DFT results

orthorhombic (Pca2_1) Hf0.5Zr0.5O2(001) ferroelectric capacitor with W(111) electrodes at zero bias, 8 cation planes thick, ordered alloy, bcc W strained to fit the film, abrupt single-domain model, polarization counted from cubic fluorite, at the interface that the polarization points away from / r²SCAN+rVV10 (remark: not checked against measurements; the electrode is strained by up to 6.7%) / areal density of contacts from the film's O to the electrode's W 8.8 per nm² / shortest length of contacts from the film's O to the electrode's W 1.88 Å / mean length of contacts from the film's O to the electrode's W 2.01 Å / areal density of contacts from the film's Hf to the electrode's W 10.1 per nm² / shortest length of contacts from the film's Hf to the electrode's W 3.45 Å / mean length of contacts from the film's Hf to the electrode's W 3.73 Å